First-principles data

NaBiS2 [Fdd2] / PBEsol / average volume per atom 23 A^3/atom
Sn$_3$S$_2$Se$_4$ [P3m1] / PBE+D3 / conduction-band effective mass 0.35 m_e